1. yttrium vanadate(010) in P21/c: r2SCAN surface formation energy 0.6 J m⁻²
2. B4CN4 in R-3c: r2SCAN G 92 GPa, modulus of elasticity 223 GPa